Simulation summary

Formula; Case; Theory; Remark; Result
surface reaction C2H6_ads → C2H5_ads + H_ads on single-crystal Ir(100); -; RPBE//rev-vdW-DF2; the reactant is unbound in this method, so this means little; activation barrier from the adsorbed reactant 0.53 eV
the reaction C2H5* → CH3CH* + H* on Al-terminated NiAl(100); -; optB88-vdW//rev-vdW-DF2; the same calculation in rev-vdW-DF2 missed its lab check; activation barrier from the adsorbed reactant 1.32 eV
Rh(cyclo-CCHCHCHCH)(CO)2* → Rh(CO)2* + cyclo-CCHCHCHCH* on Rh(100); -; optB88-vdW//rev-vdW-DF2; "the same calculation in rev-vdW-DF2 missed its lab check; an adsorbate's ring lies on the surface, and has nearly left its metal"; activation barrier from the adsorbed reactant 0.65 eV
reaction RuCp2* → Ru(Cp)* + (Cp)* on Al-terminated RuAl(100) precovered with 22.3 Ru per nm²; simulation cell of 1.61 nm² in the surface plane; rev-vdW-DF2; "this method missed its lab check on clean surfaces' barriers; an adsorbate's ring lies on the surface, and has nearly left its metal; it may split as it lands; the program warned about an electronic state; the search may have missed a lower arrangement of the layer"; activation barrier from the adsorbed reactant 0.09 eV
reaction Co(iPr-amd)2* → Co(CH3CH(CH3)NC(CH2)NCH(CH3)CH3)(iPr-amd)* + H* on Si-terminated CoSi2(111) precovered with 6.1 Co per nm²; 1.49 nm² cell, iPr-amd: N,N'-diisopropylacetamidinate; RPBE//rev-vdW-DF2; "the program warned about an electronic state; may be bound too weakly, as this method favours another spin; the reactant is unbound in this method, so this means little"; activation barrier from the adsorbed reactant 1.12 eV
CH3CH2OH* dissociation into CH3CHOH* + H* on the Mo(110) surface at an acac coverage of 2.3 nm⁻²; 1.75 nm² cell, acac: acetylacetonate; r2SCAN+rVV10//rev-vdW-DF2; "the same calculation in rev-vdW-DF2 missed its lab check on clean surfaces' barriers; the layer has a lower arrangement that the search missed"; "activation barrier from the adsorbed reactant 1.07 eV; reverse activation barrier from the separately adsorbed products 1.36 eV"
the reaction Si2Cl6* → 2 SiCl3* on Ni/Si-terminated NiSi(111) precovered with 1.9 Me-amd per nm²; 1.54 nm² cell, Me-amd: N,N'-dimethylacetamidinate; RPBE//rev-vdW-DF2; "the search may have missed a lower arrangement of the layer; only an estimate, as no saddle converged; the reactant is unbound in this method, so this means little"; activation barrier from the adsorbed reactant 1.24 eV
TaH3(ads) → TaH2(ads) + H(ads) on ε-TaN(10-11) (N termination); -; optB88-vdW//rev-vdW-DF2; the same calculation in rev-vdW-DF2 missed its lab check; activation barrier from the adsorbed reactant 0.62 eV
cleavage of one Br atom from adsorbed SiBr2N(CH3)2 to form SiBrN(CH3)2* and Br* on the Sc/Si termination of ScSi(010) (axes chosen so that c < a < b); -; RPBE//rev-vdW-DF2; "a reactant or product has no intact minimum; further bonds break past the saddle"; activation barrier from the adsorbed reactant 0.15 eV
elementary step CH3CH2I* ⟶ CH2CH2I* + H* on a Ru(0001) surface precovered with 2,3-dimethylbutadiene at 1.3 nm⁻²; 1.59 nm² cell, dmbd: 2,3-dimethylbutadiene; rev-vdW-DF2; "this method missed its lab check on clean surfaces' barriers; a reactant or product has no intact minimum; further bonds break past the saddle"; activation barrier from the adsorbed reactant 0.14 eV
dissociation of adsorbed CH3C(O)CHC(CH2)O into CH3CCHC(CH2)O* and O* on Al-terminated Ni2Al3(10-11); -; RPBE//rev-vdW-DF2; -; activation barrier from the adsorbed reactant 0.41 eV
the reaction Mo(HN(CH3)2)(N(CH3)2)3N* → Mo(N(CH3)2)3N* + HN(CH3)2* on Mo/N-terminated β-Mo2N(001); -; rev-vdW-DF2; "this method missed its lab check; only an estimate, as no saddle converged"; activation barrier from the adsorbed reactant 0.94 eV
reaction Si2Cl6* → 2 SiCl3* on Co/Si-terminated CoSi(100) precovered with 13.7 Si per nm²; simulation cell of 1.17 nm² in the surface plane; rev-vdW-DF2; "this method missed its lab check on clean surfaces' barriers; the barrier may be too low, as DFT didn't follow the whole path; DFT didn't follow the whole path"; "activation barrier from the adsorbed reactant 0.54 eV; energy of the transition state relative to the gas-phase reactant -0.07 eV"
AlI3* → AlI2* + I* on Al3Sc(111) (Al/Sc-terminated) with 2.5 nm⁻² of preadsorbed acetylacetonate; 2.03 nm² cell, acac: acetylacetonate; rev-vdW-DF2; "this method missed its lab check on clean surfaces' barriers; the layer rearranges into a higher form than its reference, and a lower one may exist; an adsorbed state may be short-lived"; activation barrier from the adsorbed reactant 0.03 eV
SiH2Cl2* → SiH2Cl* + Cl* on the Si-terminated NiSi2(111) surface with 7.8 CO/nm² preadsorbed; simulation cell of 1.15 nm² in the surface plane; optB88-vdW//rev-vdW-DF2; "the same calculation in rev-vdW-DF2 missed its lab check on clean surfaces' barriers; the surface itself rearranges; the layer rearranges into a lower form than its reference; an adsorbed state may be short-lived; the layer has a lower arrangement that the search missed; counts from the reactant's rearranged layer; the top may be too high, as its layer is in a higher form than the reactant's; the layer is metastable"; activation barrier from the adsorbed reactant 0.70 eV
SiBrCl2* → SiBrCl* + Cl* on Si-terminated HfSi(210) (b < c < a); -; RPBE//rev-vdW-DF2; -; activation barrier from the adsorbed reactant 0.09 eV
reaction Mo((CH3)3CN)2(N(CH3)2)* → Mo((CH3)3CN)(N(CH3)2)* + (CH3)3CN* on Mo/Si-terminated tetragonal MoSi2(110); -; optB88-vdW//rev-vdW-DF2; "the same calculation in rev-vdW-DF2 missed its lab check; the saddle has no imaginary mode on a rigid slab"; activation barrier from the adsorbed reactant 0.72 eV
reaction CHC* → CH* + C* on Al/Cu-terminated η2-CuAl(001) (axes b < c < a); -; rev-vdW-DF2; "this method missed its lab check; the surface itself rearranges"; activation barrier from the adsorbed reactant 1.75 eV
reaction Ru(CO)4* → Ru(CO)3* + CO* on Ru/Si-terminated CsCl-type RuSi(110) precovered with 3.1 N(CH3)2 per nm²; simulation cell of 0.97 nm² in the surface plane; rev-vdW-DF2; "this method missed its lab check on clean surfaces' barriers; the surface itself rearranges"; "activation barrier from the adsorbed reactant 0.89 eV; energy of the transition state relative to the gas-phase reactant -2.52 eV"